Calculations on a loss peak (mostly the O-H stretch of OH bonded to Al) in the infrared difference spectrum (after less before, reacting groups only, field normal to the surface, 20 cm-1 line width) of the step O-H* + SiMe3(NMe2) → O-SiMe3* + HNMe2 on amorphous Al2O3 with 7.2 OH per nm² (1.1 nm² cell) with r2SCAN+rVV10 (remark: not checked against measurements; one small patch, and a learned potential made the glass; the product may have lower forms) yield a lost infrared intensity, normalised to one cell and quoted for a single line of matching height of 6.0 km/mol. With r2SCAN+rVV10, we obtain for a loss peak (mostly the O-H stretch of weakly hydrogen-bonded OH bonded to Si) in the infrared difference spectrum (after less before, reacting groups only, field normal to the surface, 20 cm-1 line width) of the step O-H* + Mo(NtBu)2(NMe2)2 → O-Mo(NtBu)2(NMe2)* + HNMe2 on OH-terminated α-cristobalite SiO2(101) with 4.9 single Si-OH groups per nm² (A_cell = 1.6 nm²) (remark: not checked against measurements; the product may have lower forms) a lost infrared intensity, normalised to one cell and quoted for a single line of matching height of 35 km/mol. With r2SCAN+rVV10, we obtain for a loss peak (mostly the Si-H stretch of SiH bonded to two C and Si) in the infrared difference spectrum (after less before, reacting groups only, field normal to the surface, 20 cm-1 line width) of the step C2H2(g) → C2H2* (at the two atoms of one dimer (bare Si and bare Si)) on otherwise H-covered 3C-SiC(001)-2×1 (A_cell = 1.5 nm²) (remark: not checked against measurements; the product may have lower forms) a lost infrared intensity, normalised to one cell and quoted for a single line of matching height of 7.3 km/mol. With r2SCAN+rVV10, we obtain for a loss peak (mostly the Si-H stretch of SiH2 bonded to two Si; the higher in wavenumber of 2 such) in the infrared difference spectrum (after less before, reacting groups only, field normal to the surface, 20 cm-1 line width) of the step H* + H* → H2(g) (with both atoms from the first of two neighbouring top atoms that aren't dimerised (SiH-H and GeH-H); each site atom also has an outer H) on H-covered Si(001)-2×1 (2.4 nm² cell) (remark: not checked against measurements; this method's intensities are noisy on Si and Ge, and weak ones by twofold or more; the product may have lower forms) a lost infrared intensity, normalised to one cell and quoted for a single line of matching height of 10 km/mol. With r2SCAN+rVV10, we obtain for a loss peak (mostly the O-H stretch of hydrogen-bonded OH bonded to two Hf) in the infrared difference spectrum (after less before, reacting groups only, field normal to the surface, 20 cm-1 line width) of the step O-H* + WF6 → O-WF5* + HF on hydroxylated monoclinic HfO2(-111), with 2.3 terminal OH and 2.3 bridging OH per nm² (1.3 nm² cell) (remark: not checked against measurements; the product may have lower forms) a lost infrared intensity, normalised to one cell and quoted for a single line of matching height of 75 km/mol. Calculations on a loss peak (mostly the symmetric Ge-H stretch of GeH3 bonded to Ge) in the infrared difference spectrum (after less before, reacting groups only, field normal to the surface, 20 cm-1 line width) of the step GeH3* → GeH* + H2(g) (at two bonded surface atoms (Ge-GeH3 and Ge-H)) on H-terminated Ge(110) (apart from the reaction site) (A_cell = 1.4 nm²) with r2SCAN+rVV10 (remark: not checked against measurements; this method's intensities are noisy on Si and Ge, and weak ones by twofold or more; the product may have lower forms) yield a lost infrared intensity, normalised to one cell and quoted for a single line of matching height of 47 km/mol.